First-principles data

Ca3MgSe4 (Pm-3m) | TASK | harmonic mean of the directional hole effective masses 0.473 m₀
ordered In0.2Ga0.4Al0.4Sb (#8) | DFT-r2SCAN | harmonic mean of the directional hole effective masses 0.126 m₀
BaMnSO (#11) | r2SCAN+rVV10 (remark: doubtful) | harmonic mean of the directional hole effective masses 2.761 m₀
GaInAl2O6 (P-3m1) | DFT-PBEsol | harmonic mean of the directional hole effective masses 1.454 m₀ | G_VRH 94.31 GPa | Young's modulus (Voigt–Reuss–Hill average) 245.1 GPa | C11 318.1 GPa | C12 174.8 GPa
Zn3SnTe4 (I-42m) | DFT-r2SCAN | harmonic mean of the directional hole effective masses 0.493 m₀
ScAgO2 (#194) | vdW-DF-cx | harmonic mean of the directional hole effective masses 1.675 m₀
Ga3AlBN5 (#160) | TASK | harmonic mean of the directional hole effective masses 0.606 m₀
Cs5F4I (#12) | AM05 (remark: doubtful) | harmonic mean of the directional hole effective masses 1.341 m₀
ordered Al0.5Ga0.5P0.5Sb0.5 (#26) | DFT-r2SCAN | harmonic mean of the directional hole effective masses 0.247 m₀ | energy of mixing ΔE_mix (reference states: Al2PSb and Ga2PSb, both in space group Pmc21) 7.039 meV/atom
KCd2InTeSe3 (#8) | DFT-r2SCAN | harmonic mean of the directional hole effective masses 0.409 m₀ | max. Γ phonon freq. (computed cell) 213.2 1/cm
Mg4Nb2O9 (P63/m) | DFT-r2SCAN (remark: doubtful) | harmonic mean of the directional hole effective masses 1.976 m₀
Mg2Si2GeO8 (C2) | DFT-PBEsol | harmonic mean of the directional hole effective masses 2.827 m₀ | G_VRH 70.96 GPa | Young's modulus (Voigt–Reuss–Hill average) 186.9 GPa | Poisson's ratio (Hill) 0.317 | speed of sound (longitudinal, polycrystalline) 8.023 km s⁻¹
Bi3Sb3WO12 (#146) | AM05 | harmonic mean of the directional hole effective masses 1.143 m₀ | energy of mixing ΔE_mix (reference states: Bi6WO12 and Sb6WO12, both in space group R-3) 11.46 meV/atom
ordered AuGa0.5Al0.5O2 (#51) | DFT-r2SCAN | harmonic mean of the directional hole effective masses 0.649 m₀
CaP4 (#14) | OFR2 | harmonic mean of the directional hole effective masses 0.604 m₀
GeSn2S3Se3 (R3) | rVV10 | harmonic mean of the directional hole effective masses 0.718 m₀